First-principles data

Formula; Space group; Theory; Remark; Formation enthalpy [eV per atom]
GeSi5C6; P31m; MS2; doubtful: it includes the strain energy of another functional's geometry; -0.17
BaCaZnAg; Amm2; WC; doubtful: it includes the strain energy of another functional's geometry; -0.21
Ca3Zn; P-6m2; GGA-PBEsol; -; 0.00
ordered Hf0.5Zr0.25Ti0.25N; P-6m2; PET-MAD-S 1.6 (machine-learned potential); -; -1.91
Zr8Fe3Ni; P422; r²SCAN; -; -0.04
ordered Ga0.75Al0.25P0.25As0.75; R3m; TM; -; -0.34
CaCu4Zn2; I4/mmm; GGA-PBEsol; -; -0.12
FeRhF6; R-3; RPA@r²SCAN; doubtful: it includes the strain energy of another functional's geometry; -2.03